Compound, Symmetry, Method, Absorptive part ε2 of the interband dielectric function averaged from 800 to 2500 nm
HfRhAu2, "Pmmn, orthorhombic", r2SCAN meta-GGA, 25
Ti3W, "P2_1/m, monoclinic", r2SCAN meta-GGA, 44
YHfNi2P2, "P6_3/mmc, hexagonal", r2SCAN meta-GGA, 17
HfAl4C4, "P-3m1, trigonal", r2SCAN meta-GGA, 3.5